Calculated properties

[HSE06 on r2SCAN geometries] a-InGaO (In:Ga = 1:5), O atom (bonded to 1 In and 2 Ga at 1.84 to 2.12 Å), pristine structure from quench run 8 (remark: such values missed their lab check; a learned potential made the glass): quadrupole coupling C_Q of ¹⁷O = 5.20 MHz